Calculations on monoclinic ordered Sn₀.₅Ge₀.₂₅Si₀.₂₅ (#6) with DFT-PBE yield a formation energy of 0.09 eV/atom.
Calculations on LaTi2RuO6 (Cm) with DFT-PBEsol yield a formation energy of -2.46 eV/atom.
With DFT-r2SCAN, we obtain for orthorhombic In₂NP (#31) a formation energy of -0.11 eV/atom.
With PBE+U, we obtain for tetragonal Ca₂Cr₂SiO₇ (#113) a formation energy of -2.75 eV/atom.
Calculations on orthorhombic Zr₃SiO₈ (#38) with DFT (LDA) (remark: doubtful: it includes the strain energy of another functional's geometry) yield a formation energy of -3.46 eV/atom.
With DFT-PBE, we obtain for alpha-PbO2-type germanium oxide a formation energy of -1.55 eV/atom. Experimentally, GeO2 (phase not stated) has a formation enthalpy of -580 kJ/mol (298 K).
With DFT-r2SCAN, we obtain for orthorhombic C₃Ge₃Si₄ (#44) (remark: doubtful: it includes the strain energy of another functional's geometry) a formation energy of 0.65 eV/atom.
With PBE+U, we obtain for orthorhombic Gd₃AuB₄ (#71) a formation energy of -0.18 eV/atom.
Calculations on orthorhombic Ru₂WVO₈ (#65) with r²SCAN+rVV10 yield a formation energy of -1.84 eV/atom.
With DFT-PBE, we obtain for Zr2TiSnS8 (C2/m) (C2/m order with 33% unlike pairs) a formation energy of -1.15 eV/atom.
With DFT-PBE, we obtain for hexagonal La₂ScAlO₆ (#187) a formation energy of -3.22 eV/atom.
Calculations on orthorhombic CsB₂VO₆ (#31) with PBE+U yield a formation energy of -2.62 eV/atom.
With DFT-PBE, we obtain for tetragonal ordered GaTe₀.₅Se₀.₅ (#132) a formation energy of -0.33 eV/atom.
Calculations on trigonal Ag₂InSn (#156) with optB88-vdW (remark: doubtful: it includes the strain energy of another functional's geometry) yield a formation energy of 0.13 eV/atom.
Calculations on cubic NiSi (nickel monosilicide) (#225) with PET-OMat-S (machine-learned potential) yield a formation energy of 0.03 eV/atom. In the lab, NiSi (Pnma) shows a formation enthalpy of -89.6 kJ/mol, or -0.464 eV/atom (298 K).
With DFT-r2SCAN, we obtain for cubic Ba₂TiSiO₆ (#225) a formation energy of -3.12 eV/atom.
With r²SCAN+rVV10, we obtain for α-cesium perrhenate a formation energy of -1.99 eV/atom. As measured, CsReO4 (Pnma) has a formation enthalpy of -1076 kJ/mol, or -1.859 eV/atom (298 K).
With DFT-r2SCAN, we obtain for tetragonal ordered PbS₀.₅Se₀.₅ (#129) (starting structure Pmn2_1) (remark: doubtful: it includes the strain energy of another functional's geometry) a formation energy of -0.67 eV/atom.
With MACE-MPA-0 (machine-learned potential), we obtain for ZnSn3O4 (P4mm) (remark: doubtful: it includes the strain energy of another functional's geometry) a formation energy of -1.34 eV/atom.
Calculations on Ge3C2Si (P63/mmc) with DFT (LDA) (remark: doubtful: it includes the strain energy of another functional's geometry) yield a formation energy of 0.87 eV/atom.
Calculations on VNbCN (Pmm2) with DFT-PBE yield a formation energy of -0.72 eV/atom.
With DFT (LDA), we obtain for tetragonal YSiGeNbO₈ (#119) a formation energy of -2.97 eV/atom.
Calculations on tetragonal RbCuO (#139) (initial space group I4/mmm) with revPBE+D3(BJ) yield a formation energy of -0.87 eV/atom.
With LAK, we obtain for orthorhombic CsLuSeTe (#25) (remark: doubtful: it includes the strain energy of another functional's geometry) a formation energy of -1.43 eV/atom.
With DFT-PBEsol, we obtain for trigonal SnCdHgSe₃ (#156) a formation energy of -0.28 eV/atom.
With PBE+D2, we obtain for hexagonal GST-147 (remark: doubtful: it includes the strain energy of another functional's geometry) a formation energy of -0.12 eV/atom. Measurements on GeSb4Te7 (P-3m1) find a formation enthalpy of -135.32 kJ/mol, or -0.11687 eV/atom (layered tetradymite-like, 298 K, silver-saturated, extrapolated from 455-505 K, EMF of galvanic cells).
Calculations on trigonal PbGe₂SnTe₅ (#156) with DFT (LDA) (remark: doubtful: it includes the strain energy of another functional's geometry) yield a formation energy of -0.13 eV/atom.
With DFT-PBE, we obtain for Si3C (P21/m) a formation energy of 0.64 eV/atom.
With DFT (LDA), we obtain for tetragonal PbGeO₂ (#129) (remark: doubtful: it includes the strain energy of another functional's geometry) a formation energy of -1.30 eV/atom.
Calculations on PbSnSSe (R3m) with DFT-r2SCAN (remark: doubtful: it includes the strain energy of another functional's geometry) yield a formation energy of -0.53 eV/atom.
With DFT-PBE, we obtain for tetragonal ordered BeS₀.₈Se₀.₂ (#119) (remark: doubtful: it includes the strain energy of another functional's geometry) a formation energy of -1.01 eV/atom.
With DFT-r2SCAN, we obtain for rhombohedral InGaNSb (#160) a formation energy of 0.04 eV/atom.